First-principles data

Ba3SnS5 [#140], +1% biaxial strain in the (001) plane by HSE06@PBE → theoretical band gap 2.71 eV
vanadium-gallium [#65] by DFT (PBE) (remark: doubtful) → lattice constant b 4.163 Å
HfV4C3 [#194], at 7.5 GPa by GFN1-xTB (tight binding) (remark: doubtful: it relaxed to a cell whose proportions differ from the given one's by over 8%) → atomic volume 10.4 Å3/atom
TaCr5N6 [#187] by PET-OMat-S (machine-learned potential) → elastic stiffness constant C44 135.1 GPa
Nb2TiHfO8 [#47] by LAK → magnetic moment per atom 0.16 μ_B/atom
Sr3PbF8 [#221] by PBEsol+D3 → min. optical phonon freq. at Γ (imag. as negative) 95.51 1/cm
Au2AgSb [#187] by DFT (r2SCAN) → mean density of states in a window of roughly ±0.2 eV centred on EF 0.310 states/eV per atom, average vF 11.38 10⁵ m/s
Y4Bi2NbSbS14 [#12] by DFT (PBE) → d_avg (S site to first-shell neighbours) 2.663 Å